Computed values

crystal  symmetry  system  functional  remark  result
N(CH<sub>3</sub>)<sub>3</sub> on the (0001) surface of ruthenium  -  -  detailed balance with unit sticking on rev-vdW-DF2  this method missed its lab check on binding energies  log10(k<sub>des</sub>/s⁻¹) at 200 °C 3.8; log10(k<sub>des</sub>/s⁻¹) at 300 °C 6.1; log10(k<sub>des</sub>/s⁻¹) at 400 °C 7.6
a-In–Ga–Zn–O with cation ratio In:Ga:Zn = 2:1:1  -  O atom (neighbours Zn at 1.89 Å (which has 4 O), Zn at 1.96 Å (4 O), In at 2.09 Å (5 O), Zn at 2.19 Å (5 O); 2.5 Å from the defect) at an O vacancy (charge +2; the missing O was bonded to 3 In and 1 Zn; nearest metals In at 2.1 Å, In at 2.4 Å, Zn at 2.5 Å, In at 2.8 Å and Zn at 3.1 Å)  r2SCAN meta-GGA  not checked against measurements; a learned potential made the glass; includes a lasting rearrangement of the glass; without the cell's charged background, about 0.2 eV higher per unit of positive charge; with the core hole its sign may differ  O 1s XPS binding energy shift (initial-state approximation) referenced to the mean of all O sites in the defect-free film -0.40 eV; O 1s binding energy shift in the initial-state approximation, relative to the same atom without the defect -0.45 eV
Ir(acac) + CH<sub>3</sub>OH → IrH(CH<sub>3</sub>O)(acac) (oxidative addition, gas phase)  -  acac: acetylacetonate  ωB97M-V//ωB97X-D3(BJ)  this method missed its lab check on transition metals' reaction enthalpies  ΔH<sub>r</sub>(T = 298 K) -185.0 kJ mol⁻¹; molar Gibbs energy change on reaction at 100 °C and a pressure of 1 bar -124.5 kJ mol⁻¹; molar Gibbs energy change on reaction at 200 °C and a pressure of 1 bar -107.9 kJ mol⁻¹; molar Gibbs energy change on reaction at 300 °C and a pressure of 1 bar -91.6 kJ mol⁻¹; molar Gibbs energy change on reaction at 400 °C and a pressure of 1 bar -75.4 kJ mol⁻¹
single Ru adatom on clean RuAl(110)  -  -  rev-vdW-DF2  the same calculation in r2SCAN+rVV10 missed its lab check on barriers; functionals disagree on its spin  activation energy for adatom hopping along the easiest direction 0.831 eV
Rh (rhodium)  Fm-3m  freestanding (111) thin film (t = 2.2 nm), 10 atomic layers  PBEsol on rescaled r2SCAN geometries  not checked against measurements  excess energy with respect to bulk at 0 K 0.186 eV atom⁻¹; effective surface energy γ<sub>eff</sub> at 0 K (excess energy per nominal area) 2.41 J m⁻²
the reaction MoO(OH)Br2* + H* → MoOBr2* + H2O* on Mo/N-terminated β-Mo2N(001)  -  -  harmonic transition-state theory on rev-vdW-DF2  this method missed its lab check on barriers; the saddle is only one stage's, and another may be higher; DFT didn't follow the whole path  log10 k<sub>fwd</sub> (s⁻¹ per site, unit coverages) at 200 °C -7.4; log10 k<sub>fwd</sub> (s⁻¹ per site, unit coverages) at 300 °C -3.8; log10 k<sub>fwd</sub> (s⁻¹ per site, unit coverages) at 400 °C -1.2; log10 of the reverse rate constant in s⁻¹ at 300 °C, per site at unit coverages 9.5
diamond cubic silicon  -  point defect Co<sub>Si</sub>, charge -1, spin 1, about Cs symmetry, nucleus: Si with 4 Si at 2.34 to 2.36 Å, 3.9 Å from the atom with the most spin  HSE06 hybrid DFT  the isotropic part lacks core polarization  A<sub>iso</sub>(²⁹Si) -9.78 MHz; ²⁹Si dipolar hyperfine coupling T (A∥ = a<sub>iso</sub> + 2T) -1.26 MHz
gas-phase ion-pair formation e⁻ + BH2(NEt2) → BH2⁻ + NEt2⁺ (rearranged) + e⁻  -  -  B2GP-PLYP-D3(BJ)//ωB97X-D3(BJ)  not checked against measurements; a ground state's spin is unsure  E<sub>th</sub> (thermochemical, 0 K) 10.46 eV
bare TiN(100) slab  -  reaction Mo(PhEt)2 → Mo(PhEt)* + PhEt* (Mo(PhEt)2 = bis(ethylbenzene)molybdenum) at a full inhibitor layer of butylphosphonic acid (bound by BuPO3H2 → PC4H10O3* + ½ H2; 5.6 per nm²), less one molecule per cell,, 1.78 nm² cell, gas at 10 Pa  transition-state theory on rev-vdW-DF2//r2SCAN+rVV10  not checked against measurements; a structure isn't fully relaxed; a surface atom is drawn up, over an unknown barrier; from a constrained structure, not a true saddle; its electronic state is in doubt; the final products' energy is unknown; the top may be a constrained point on the way into the layer; with estimated vibrations  lg(r<sub>net</sub> / s⁻¹) per site, competing pathways excluded, T = 150 °C -97.2; lg(r<sub>net</sub> / s⁻¹) per site, competing pathways excluded, T = 250 °C -79.0; lg(r<sub>net</sub> / s⁻¹) per site, competing pathways excluded, T = 350 °C -66.6
SiH3(NMe2) adsorbed on hydroxylated monoclinic HfO2(001), with 7.6 bridging OH per nm²  -  coverage 0.95 per nm², intact  r2SCAN+rVV10  partly dissociated, with a bond stretched by over 18%  deformation energy of the surface 0.85 eV; E(adsorbate in adsorbed geometry) − E(relaxed free adsorbate) 2.72 eV; E<sub>int</sub> between the deformed adsorbate and surface -4.58 eV; E<sub>ads</sub>,nl (nonlocal dispersion part of the adsorption energy) -0.53 eV
amorphous InGaZnO4  -  O atom (bonded to 1 In, 1 Ga and 2 Zn; 2.98 Å from the defect) at an O vacancy holding one H (charge +1; as H on metal; the missing O was bonded to 2 Ga and 1 Zn; nearest metals Ga at 1.8 Å, Zn at 2.0 Å, Ga at 2.8 Å, In at 2.9 Å and In at 3.4 Å)  HSE06 on r2SCAN geometries  such values missed their lab check; a learned potential made the glass; includes a lasting rearrangement of the glass  ¹⁷O C_Q -3.57 MHz
reaction 3 Al(C2H5)3(g) + IrF6(g) → IrAl(s) + 2 AlF3(g) + 9 C2H4(g) + 9/2 H2(g)  -  -  ωB97M(2) with measured sublimation enthalpies and rev-vdW-DF2's formation energy of the solid  the same calculation in ωB97M-V missed its lab check  ΔH(298 K) of reaction -9.02 eV